With PET-MAD-S 1.6 (machine-learned potential), we obtain for monoclinic ordered AgScS1.5Se0.5 (C2) (remark: without LO-TO splitting) a highest optical phonon frequency at Γ of 344 cm-1.
With WC, we obtain for cubic tantalum iridium silicide TaIrSi (F-43m) (remark: without LO-TO splitting) a highest optical phonon frequency at Γ of 285 cm-1.
With AM05, we obtain for WC-type NbN (remark: without LO-TO splitting) a highest optical phonon frequency at Γ of 548 cm-1.
With r²SCAN, we obtain for tetragonal intermetallic Y3Ru2Au (P4/mmm) (remark: without LO-TO splitting) a highest optical phonon frequency at Γ of 213 cm-1.
Calculations on ScPt2Ni (P4/mmm) with SevenNet-l3i5 (machine-learned potential) (remark: without LO-TO splitting) yield a highest optical phonon frequency at Γ of 267 cm-1.
Calculations on Mg2PbSnTe4 (P2/m) with GGA-PBEsol (remark: without LO-TO splitting) yield a highest optical phonon frequency at Γ of 199 cm-1.
Calculations on Ta4WRu3 (I4/mmm) with GGA-PBEsol (remark: without LO-TO splitting) yield a highest optical phonon frequency at Γ of 210 cm-1.
With GGA-PBEsol, we obtain for tetragonal AlAg2BO4 (I-4) (remark: without LO-TO splitting) a highest optical phonon frequency at Γ of 893 cm-1.